HfCp2Me2 adsorbed on bare θ-TaN(0001), ending in Ta, associative (non-dissociative) adsorption at 1.12 nm⁻² by rev-vdW-DF2 (remark: partly dissociated, with a bond stretched by over 18%; the surface is metastable, as it has a lower form; at best metastable, as a reacted form is lower in r2SCAN+rVV10) → shortest bond from adsorbate C to surface Ta 2.15 Å